Computed values

Calculations on tetragonal titanium tantalum phosphide (Ti2TaP2) [P4/mbm] with r²SCAN yield an elastic shear modulus of 97.3 GPa, a Young's modulus of 246 GPa, a Poisson's ratio σ of 0.26, a theoretical density of 7.69 g/cm^3, a bulk modulus (K) of 173 GPa and a universal anisotropic index of 0.16. Calculations on rhombohedral MgPd3Al3 intermetallic [R-3m] with r²SCAN yield an elastic shear modulus of 49.2 GPa, a Young's modulus of 131 GPa, a Poisson's ratio σ of 0.33, a theoretical density of 6.27 g/cm^3, a bulk modulus (K) of 127 GPa and a universal anisotropic index of 0.98. With r²SCAN, we obtain for monoclinic Ag4ZnGa5 intermetallic [C2/m] an elastic shear modulus of 25.3 GPa, a Young's modulus of 68.1 GPa, a Poisson's ratio σ of 0.34, a theoretical density of 7.95 g/cm^3, a bulk modulus (K) of 71.0 GPa and a universal anisotropic index of 1.1. With r²SCAN, we obtain for Fe3SnGe2 [P6/mmm] an elastic shear modulus of 59.9 GPa, a Young's modulus of 153 GPa, a Poisson's ratio σ of 0.28, a theoretical density of 7.62 g/cm^3, a bulk modulus (K) of 116 GPa and a universal anisotropic index of 0.59. In experiments on CdCl2 (R-3m), the density is 4.047 g/cm³ (hexagonal, 298 K). With r²SCAN+rVV10, we obtain for rhombohedral cadmium chloride (CdCl2) [R-3m] an elastic shear modulus of 11.7 GPa, a Young's modulus of 30.1 GPa, a Poisson's ratio σ of 0.29, a theoretical density of 4.11 g/cm^3, a bulk modulus (K) of 20.9 GPa and a universal anisotropic index of 1.6. With r²SCAN, we obtain for monoclinic Ba7PdAu4 intermetallic [Cm] an elastic shear modulus of 9.7 GPa, a Young's modulus of 25.6 GPa, a Poisson's ratio σ of 0.32, a theoretical density of 6.45 g/cm^3, a bulk modulus (K) of 23.1 GPa and a universal anisotropic index of 0.48. With r²SCAN, we obtain for normal spinel MgIn2O4 an elastic shear modulus of 65.0 GPa, a Young's modulus of 170 GPa, a Poisson's ratio σ of 0.31, a theoretical density of 5.90 g/cm^3, a bulk modulus (K) of 148 GPa and a universal anisotropic index of 0.25. Calculations on hexagonal scandium nickel gallium germanide (Sc3NiGa3Ge2) [P-62m] with r²SCAN yield an elastic shear modulus of 55.8 GPa, a Young's modulus of 141 GPa, a Poisson's ratio σ of 0.27, a theoretical density of 6.03 g/cm^3, a bulk modulus (K) of 100 GPa and a universal anisotropic index of 0.79. With r²SCAN, we obtain for orthorhombic Ti5In intermetallic [Cmmm] an elastic shear modulus of 51.0 GPa, a Young's modulus of 132 GPa, a Poisson's ratio σ of 0.30, a theoretical density of 5.44 g/cm^3, a bulk modulus (K) of 108 GPa and a universal anisotropic index of 2.9. Calculations on orthorhombic cadmium platinum oxide (CdPt3O6) [Cmmm] with r²SCAN yield an elastic shear modulus of 77.1 GPa, a Young's modulus of 207 GPa, a Poisson's ratio σ of 0.34, a theoretical density of 11.2 g/cm^3, a bulk modulus (K) of 218 GPa and a universal anisotropic index of 0.83. Calculations on monoclinic scandium magnesium oxide (Sc3MgO) [Cm] with r²SCAN yield an elastic shear modulus of 45.4 GPa, a Young's modulus of 113 GPa, a Poisson's ratio σ of 0.25, a theoretical density of 3.14 g/cm^3, a bulk modulus (K) of 73.6 GPa and a universal anisotropic index of 1.6. Calculations on rhombohedral SrLaSbTe [R3m] with r²SCAN+rVV10 yield an elastic shear modulus of 26.9 GPa, a Young's modulus of 67.1 GPa, a Poisson's ratio σ of 0.25, a theoretical density of 5.46 g/cm^3, a bulk modulus (K) of 43.9 GPa and a universal anisotropic index of 0.99. With r²SCAN+rVV10, we obtain for monoclinic Ag2TeSe2S [Cc] an elastic shear modulus of 10.5 GPa, a Young's modulus of 26.9 GPa, a Poisson's ratio σ of 0.28, a theoretical density of 6.43 g/cm^3, a bulk modulus (K) of 15.4 GPa and a universal anisotropic index of 1.9. With r²SCAN, we obtain for monoclinic calcium zinc titanium oxide (CaZnTi2O6) [C2/c] an elastic shear modulus of 38.2 GPa, a Young's modulus of 100 GPa, a Poisson's ratio σ of 0.31, a theoretical density of 3.61 g/cm^3, a bulk modulus (K) of 87.5 GPa and a universal anisotropic index of 0.61. Calculations on monoclinic C8H8Br2CoN2S2 [C2/c] with r²SCAN+rVV10 yield an elastic shear modulus of 9.7 GPa, a Young's modulus of 24.8 GPa, a Poisson's ratio σ of 0.28, a theoretical density of 2.33 g/cm^3, a bulk modulus (K) of 12.6 GPa and a universal anisotropic index of 5.1. With r²SCAN, we obtain for tetragonal lutetium copper oxide (LuCu2O4) [I41/a] an elastic shear modulus of 75.9 GPa, a Young's modulus of 200 GPa, a Poisson's ratio σ of 0.32, a theoretical density of 8.26 g/cm^3, a bulk modulus (K) of 180 GPa and a universal anisotropic index of 0.75.